DFT results

Crystal, Space group, Method, Result
ZnCuSr2N, "P4/mmm, no. 123", HSE06 hybrid DFT, elastic modulus C33 134.7 GPa; elastic modulus C44 24.12 GPa; Poisson's ratio ν_H in the Hill approximation 0.295; polycrystalline longitudinal sound velocity 4.261 km s⁻¹; isotropic aggregate V_S 2.298 km s⁻¹; elastic Debye temperature θ_D 272.4 K
SnZr2, "I4/mcm, no. 140", DFT (PBEsol), elastic modulus C33 214.3 GPa; elastic modulus C44 93.02 GPa; Poisson's ratio ν_H in the Hill approximation 0.245; polycrystalline longitudinal sound velocity 5.209 km s⁻¹; isotropic aggregate V_S 3.029 km s⁻¹; elastic Debye temperature θ_D 356.0 K
Ni3In2Sn, P6/mmm, DFT (PBEsol), elastic modulus C33 217.0 GPa; elastic modulus C44 49.00 GPa; Poisson's ratio ν_H in the Hill approximation 0.316; polycrystalline longitudinal sound velocity 4.729 km s⁻¹; isotropic aggregate V_S 2.455 km s⁻¹; elastic Debye temperature θ_D 319.9 K
IrRuHfSi2, "I-4m2, no. 119", DFT (PBEsol), elastic modulus C33 386.9 GPa; elastic modulus C44 76.24 GPa; Poisson's ratio ν_H in the Hill approximation 0.309; polycrystalline longitudinal sound velocity 5.505 km s⁻¹; isotropic aggregate V_S 2.895 km s⁻¹; elastic Debye temperature θ_D 389.3 K
Y2ZrAl6, P6/mmm, DFT (PBEsol), elastic modulus C33 128.2 GPa; elastic modulus C44 84.86 GPa; Poisson's ratio ν_H in the Hill approximation 0.192; polycrystalline longitudinal sound velocity 6.715 km s⁻¹; isotropic aggregate V_S 4.148 km s⁻¹; elastic Debye temperature θ_D 506.9 K
Pd2HfP2, "P-3m1, no. 164", DFT (PBEsol), elastic modulus C33 216.7 GPa; elastic modulus C44 70.46 GPa; polarization-averaged intraband plasma energy 5.877 eV; ab-plane unscreened plasma frequency 5.729 eV; c-axis Drude plasma frequency 6.163 eV; ⟨ρλ⟩ (orientational average) 8.784 10⁻¹⁶ Ω m²
Ir2In3, P-3m1, BEEF-vdW, elastic modulus C33 222.8 GPa; elastic modulus C44 40.73 GPa; Poisson's ratio ν_H in the Hill approximation 0.335; polycrystalline longitudinal sound velocity 3.908 km s⁻¹; isotropic aggregate V_S 1.945 km s⁻¹; elastic Debye temperature θ_D 238.1 K
V4ZnC2S, P-6m2, DFT (PBEsol), elastic modulus C33 290.3 GPa; elastic modulus C44 132.6 GPa; Poisson's ratio ν_H in the Hill approximation 0.229; polycrystalline longitudinal sound velocity 7.693 km s⁻¹; isotropic aggregate V_S 4.563 km s⁻¹; elastic Debye temperature θ_D 671.2 K
CuYBC, "P4/nmm, no. 129", HSE06 hybrid DFT, elastic modulus C33 244.3 GPa; elastic modulus C44 70.18 GPa; Poisson's ratio ν_H in the Hill approximation 0.245; polycrystalline longitudinal sound velocity 6.545 km s⁻¹; isotropic aggregate V_S 3.806 km s⁻¹; elastic Debye temperature θ_D 539.1 K
Al6VNb, "P4/mmm, no. 123", DFT (PBEsol), elastic modulus C33 278.3 GPa; elastic modulus C44 107.6 GPa; Poisson's ratio ν_H in the Hill approximation 0.177; polycrystalline longitudinal sound velocity 8.051 km s⁻¹; isotropic aggregate V_S 5.044 km s⁻¹; elastic Debye temperature θ_D 669.9 K
AlMnSi, "I4mm, no. 107", HISS, elastic modulus C33 337.3 GPa; elastic modulus C44 236.6 GPa; Poisson's ratio ν_H in the Hill approximation 0.173; polycrystalline longitudinal sound velocity 9.091 km s⁻¹; isotropic aggregate V_S 5.715 km s⁻¹; elastic Debye temperature θ_D 829.4 K
TaTe2H, "R3m, no. 160", rVV10, elastic modulus C33 46.77 GPa; elastic modulus C44 12.01 GPa; Poisson's ratio ν_H in the Hill approximation 0.254
ordered Hf0.5Ti0.5Ir2Zn, "P4/mmm, no. 123", DFT (PBEsol), elastic modulus C33 329.0 GPa; elastic modulus C44 138.8 GPa; Poisson's ratio ν_H in the Hill approximation 0.314; polycrystalline longitudinal sound velocity 4.865 km s⁻¹; isotropic aggregate V_S 2.535 km s⁻¹; elastic Debye temperature θ_D 346.1 K
NbRu5, P-62m, DFT (PBEsol), elastic modulus C33 601.5 GPa; elastic modulus C44 165.8 GPa; Poisson's ratio ν_H in the Hill approximation 0.271; polycrystalline longitudinal sound velocity 6.682 km s⁻¹; isotropic aggregate V_S 3.745 km s⁻¹; elastic Debye temperature θ_D 515.1 K
AgMgBa, "P4/nmm, no. 129", HISS, elastic modulus C33 23.94 GPa; elastic modulus C44 10.80 GPa; Poisson's ratio ν_H in the Hill approximation 0.314; polycrystalline longitudinal sound velocity 2.723 km s⁻¹; isotropic aggregate V_S 1.420 km s⁻¹; elastic Debye temperature θ_D 147.2 K
In3As2S, "P-3m1, no. 164", HSE06 hybrid DFT, elastic modulus C33 124.6 GPa; elastic modulus C44 38.35 GPa; Poisson's ratio ν_H in the Hill approximation 0.272; polycrystalline longitudinal sound velocity 4.376 km s⁻¹; isotropic aggregate V_S 2.447 km s⁻¹; elastic Debye temperature θ_D 287.4 K